monoclinic niobium titanium oxide NbTi3O8 (Cm), neutral oxygen-site vacancy (VO) (site 3 of 8), 36-atom cell, chemical potentials of the pure elements; MACE-MPA-0 (machine-learned potential); E_form: 5.44 eV
tetragonal La2Pd3CuAl4 intermetallic (P-4m2), neutral copper-on-palladium antisite (CuPd) (5-fold site), 30-atom cell, chemical potentials of the pure elements; SOGGA (remark: doubtful: it includes the strain energy of another functional's geometry); E_form: 1.23 eV